AgAuF4 (Fmmm), K substituting for Ag, 1 in 4 by AM05 => computed largest Eg near the Fermi energy 1.042 eV, computed HOMO-LUMO energy gap ΔEHL 1.024 eV
B6P5As (Cm, no. 8), Si replacing P (site 5 of 5), doped with 20% silicon by DFT-PBEsol => computed largest Eg near the Fermi energy 0.390 eV, computed HOMO-LUMO energy gap ΔEHL 0.000 eV